Computed values

Crystal; Space group; Method; Result
Al1 O6 Ru1 Sr2; Fm-3m, No. 225; r2SCAN; "density 5.81 g/cm³; energy above competing phases -38 meV/atom; cohesive energy 5.67 eV/atom"
B2 Ru2 Th1; Fddd, No. 70; PBE; net moment 0.00 μB/atom
Mn1 Sb2 Sr1; Pnma, No. 62; r2SCAN+rVV10; net moment 0.00 μB/atom
Fe2O(BO3) warwickite; P21/c, No. 14; r2SCAN+U; "density 4.44 g/cm³; energy above competing phases 19 meV/atom"